Calculations on CaMg8Pd4 (space group I4/mmm) with r2SCAN meta-GGA yield an average volume per atom of 19 Å³/atom.